crystal & system & method & remark & result \\
\hline
amorphous-phase In2O3 & O atom (bonded to 4 In; 2.58 Å from the defect) at an O vacancy holding two H (charge 0; as two H on metals; the missing O was bonded to 4 In; nearest metals In at 2.0 Å, In at 2.2 Å, In at 2.3 Å, In at 2.6 Å and In at 3.7 Å) & HSE06 on r2SCAN geometries & such values missed their lab check; a learned potential made the glass & quadrupole coupling C_Q of ¹⁷O -1.32 MHz \\
amorphous In-Ga-Zn oxide (In:Ga:Zn = 3:1:2) & O atom (bonded to 2 In and 2 Zn; 3.54 Å from the defect) at an O vacancy (charge +2; the missing O was bonded to 3 In; nearest metals In at 2.1 Å, In at 2.2 Å, In at 2.6 Å, In at 2.7 Å and Zn at 3.6 Å) & r²SCAN & such values missed their lab check; a learned potential made the glass & quadrupole coupling C_Q of ¹⁷O -2.00 MHz; field-gradient asymmetry η 0.79 \\
amorphous Ga2O3 & O atom (bonded to 3 Ga; 2.58 Å from the defect) at interstitial H (charge -1; as H on metal; nearest metals Ga at 1.6 Å, Ga at 2.5 Å, Ga at 2.6 Å, Ga at 2.8 Å and Ga at 3.7 Å) & LAK on r2SCAN geometries & such values missed their lab check; a learned potential made the glass; usually not the lowest form at this charge; includes a lasting rearrangement of the glass & quadrupole coupling C_Q of ¹⁷O 4.18 MHz \\
amorphous InGaZnO4 of low density (5.24 g/cm³) & O atom (bonded to 3 In; 2.66 Å from the defect) at interstitial H (charge +1; as a hydroxyl; nearest metals In at 2.6 Å, In at 2.7 Å, In at 2.7 Å, Zn at 2.7 Å and Zn at 3.6 Å) & HSE06 on r2SCAN geometries & such values missed their lab check; a learned potential made the glass & quadrupole coupling C_Q of ¹⁷O -5.25 MHz \\
amorphous In-Ga-O with In:Ga = 3:1 & O atom (bonded to 3 In and 1 Ga; 2.71 Å from the defect) at an O vacancy holding two H (charge 0; as two H on metals; the missing O was bonded to 3 In; nearest metals In at 1.9 Å, In at 2.1 Å, In at 2.1 Å, In at 3.7 Å and In at 3.7 Å) & r²SCAN & such values missed their lab check; a learned potential made the glass & quadrupole coupling C_Q of ¹⁷O 2.56 MHz; field-gradient asymmetry η 0.81 \\
amorphous In-Ga-O with In:Ga = 1:5 & O atom (bonded to 3 Ga; 3.72 Å from the defect) at interstitial H (charge +1; as a hydroxyl; nearest metals In at 2.4 Å, Ga at 2.5 Å, In at 2.6 Å, Ga at 3.0 Å and Ga at 3.4 Å) & HSE06 on r2SCAN geometries & such values missed their lab check; a learned potential made the glass & quadrupole coupling C_Q of ¹⁷O 4.10 MHz \\
amorphous In-Zn oxide (In:Zn = 1:2) & O atom (neighbours Zn at 1.92 Å (which has 4 O), Zn at 1.94 Å (3 O), Zn at 2.05 Å (4 O), In at 2.14 Å (6 O); 2.52 Å from the defect) at an O vacancy (charge 0; the missing O was bonded to 2 In and 2 Zn; nearest metals Zn at 1.7 Å, In at 1.8 Å, In at 2.1 Å, Zn at 2.9 Å and Zn at 3.5 Å) & HSE06 on r2SCAN geometries & such values missed their lab check; a learned potential made the glass; it may ionize in a larger cell & quadrupole coupling C_Q of ¹⁷O -2.29 MHz; field-gradient asymmetry η 0.68 \\
a-In–Ga–Zn–O with cation ratio In:Ga:Zn = 2:3:1 & O atom (bonded to 2 Ga; to 2 Ga and 1 Zn without the defect; 2.51 Å from the defect) at an O vacancy holding two H (charge 0; as two H on metals; the missing O was bonded to 1 In and 2 Ga; nearest metals Ga at 1.8 Å, In at 2.1 Å, Ga at 2.5 Å, Zn at 3.3 Å and Ga at 3.4 Å) & LAK on r2SCAN geometries & such values missed their lab check; a learned potential made the glass & quadrupole coupling C_Q of ¹⁷O 4.48 MHz \\
amorphous In-Ga-O with In:Ga = 1:1 & O atom (bonded to 2 In and 2 Ga; 2.68 Å from the defect) at interstitial H (charge -1; as H on metal; nearest metals In at 1.8 Å, Ga at 2.3 Å, Ga at 2.9 Å, In at 3.0 Å and Ga at 3.2 Å) & LAK on r2SCAN geometries & such values missed their lab check; a learned potential made the glass; usually not the lowest form at this charge & quadrupole coupling C_Q of ¹⁷O 3.08 MHz \\
amorphous Ga-Zn oxide (Ga:Zn = 1:5) & O atom (bonded to 4 Zn; 3.94 Å from the defect) at interstitial H (charge -1; as H on metal; nearest metals Zn at 1.6 Å, Zn at 1.7 Å, Zn at 3.2 Å, Zn at 3.2 Å and Zn at 3.2 Å) & LAK on r2SCAN geometries & such values missed their lab check; a learned potential made the glass; usually not the lowest form at this charge & quadrupole coupling C_Q of ¹⁷O 2.54 MHz \\
a-In–Ga–Zn–O with cation ratio In:Ga:Zn = 3:1:1 & O atom (bonded to 4 In at 2.17 to 2.40 Å), defect-free quenched configuration #3 & r²SCAN & such values missed their lab check; a learned potential made the glass & quadrupole coupling C_Q of ¹⁷O 2.95 MHz; field-gradient asymmetry η 0.53 \\
a-In–Ga–Zn–O with cation ratio In:Ga:Zn = 4:1:1 & O atom (neighbours Ga at 1.90 Å (which has 5 O), In at 2.12 Å (5 O), In at 2.17 Å (5 O), In at 2.35 Å (5 O); 3.16 Å from the defect) at an O vacancy (charge +2; the missing O was bonded to 2 In and 2 Zn; nearest metals In at 2.0 Å, Zn at 2.4 Å, In at 2.7 Å, Zn at 2.8 Å and In at 3.4 Å) & r²SCAN & such values missed their lab check; a learned potential made the glass; includes a lasting rearrangement of the glass & quadrupole coupling C_Q of ¹⁷O 2.64 MHz; field-gradient asymmetry η 0.33 \\